Calculated properties

With MACE-MPA-0 (machine-learned potential), we obtain for Ba2ScO3 (Immm) (+1.5% uniaxial strain along [001]) a volume per atom of 20 Å³ per atom. Calculations on Al5NP3As (R3m) with GFN1-xTB (tight binding) yield a volume per atom of 20 Å³ per atom. Calculations on Ca2NiPtGa (Imm2) (at 6 GPa) with DFT (PBEsol) yield a volume per atom of 18 Å³ per atom. Calculations on SrGe2Te3 (P-3m1) with DFT (r2SCAN) yield a volume per atom of 30 Å³ per atom. With DFT (PBEsol), we obtain for Ca2Li3 (P-3m1) a volume per atom of 30 Å³ per atom. With rVV10, we obtain for alpha-NSe (at 0.5 GPa) a volume per atom of 18 Å³ per atom. With r2SCAN+D3(BJ)-ATM, we obtain for Sc2C (P-3m1) (-0.5% biaxial strain in the (0001) plane) a volume per atom of 18 Å³ per atom. With hybrid DFT (HSE06), we obtain for Sc3CoNi2 (P4/mmm) (remark: doubtful) a volume per atom of 16 Å³ per atom. With DFT (PBEsol), we obtain for NaSr2LaS4 (P2/m) a volume per atom of 26 Å³ per atom. Calculations on BaNbBiO6 (P312) with r2SCAN+D3(BJ)-ATM yield a volume per atom of 16 Å³ per atom. Calculations on Cu2IrAg (Pmmm) with vdW-DF3-opt2 yield a volume per atom of 14 Å³ per atom. Calculations on BeZnSnPbP4 (I-4) with HISS yield a volume per atom of 21 Å³ per atom. With hybrid DFT (HSE06), we obtain for RbLiCu2Br4 (I222) a volume per atom of 31 Å³ per atom. With PET-OMat-S+D3(BJ) (machine-learned potential), we obtain for Sc2InAlN4 (R-3m) a volume per atom of 11 Å³ per atom. Calculations on MnFeNi10 (C2/m) with r2SCAN+rVV10 yield a volume per atom of 11 Å³ per atom. With hybrid DFT (HSE06), we obtain for HfNb3Ta4Ge4 (Amm2) a volume per atom of 17 Å³ per atom.